Calculated properties

With HSE06, we obtain for a nearest-neighbor F_{O}–Sc_{Hf} pair in HfZrO4 (HZO) [Pc] (polar orthorhombic phase, Hf and Zr in alternate (001) planes, charge +1, spin 1/2, on the O site with 2 Hf and 1 Zr at a mean 2.11 Å, about C1 symmetry, nucleus: Sc with 6 O at 2.07 to 2.25 Å and 1 F at 2.15 Å, part of the defect, 2.25 Å from the atom with the most spin) (remark: transition-metal guests' couplings missed their lab check; a lower, rearranged state exists) a principal ⁴⁵Sc hyperfine value (smallest in size) of -7.53 MHz, a principal ⁴⁵Sc hyperfine value (middle in size) of -9.81 MHz, a principal ⁴⁵Sc hyperfine value (largest in size) of -10.5 MHz and a core-polarization part of the isotropic ⁴⁵Sc hyperfine coupling of 1.10 MHz.